Calculated properties

VCuSi (No. 62) by DFT (r2SCAN) -> formation energy per atom -0.3 eV atom⁻¹
RhPdAs (No. 216) by DFT (r2SCAN) -> formation energy per atom -0.4 eV atom⁻¹
Ba3Rh2In4 (No. 12) by DFT (r2SCAN) -> formation energy per atom -0.5 eV atom⁻¹
Y6PdSi2 (No. 189) by DFT (r2SCAN) -> formation energy per atom -0.6 eV atom⁻¹
Tl2UGeS4 (P2/m) by r²SCAN+rVV10 -> formation energy per atom -0.9 eV atom⁻¹
Ca2YZn9 (R-3m) by DFT (r2SCAN) -> formation energy per atom -0.3 eV atom⁻¹
Y3Ge3Si2 (P-62m) by DFT (r2SCAN) -> formation energy per atom -0.7 eV atom⁻¹
La2Rh4Ge3As (P-4m2) by DFT (r2SCAN) -> formation energy per atom -1.0 eV atom⁻¹